Calculated properties

| crystal | space group | system | theory | remark | calculated bandgap energy [eV] |
|---|---|---|---|---|---|
| Ti5In2Sn | I4/mmm | - | HISS | - | 0.00 |
| Pt2Ti2SiGe | P4mm | - | r2SCAN meta-GGA | - | 0.00 |
| Sb2Te5 | C2/m | two-dimensional structure, number of layers: 1 | MS-PBEl | - | 0.95 |
| CaAgBi | P63mc | - | HSE06 hybrid DFT | doubtful: the gap is so narrow that the bands may be crossed or inverted | 0.13 |
| LaCrAs2 | - | film, in (11-20) orientation,, approximately 8 Å thick, indexed in the ordered unit cell, with Y on the outermost La sites | HSE06 hybrid DFT | - | 0.00 |
| CaIr2SiGe(100) surface | I4mm | 4.1-Å-thick slab | GGA-PBEsol | - | 0.00 |
| Ta4CN(010) surface | C2/m | 7.7-Å-thick slab | HISS | - | 0.00 |
| Mo2CoNiSi2(11-20) surface | R3m | 5.8-Å-thick slab | HSE06 hybrid DFT | - | 0.00 |